- ordered Hf0.5Ti0.5Pt (Amm2): r2SCAN absorption cross section per particle volume (C_abs/V) for a small sphere immersed in water, 400 to 700 nm 15 μm²/μm³, absorption cross section per particle volume (C_abs/V) for a small sphere immersed in water, 700 to 1350 nm 4.6 μm²/μm³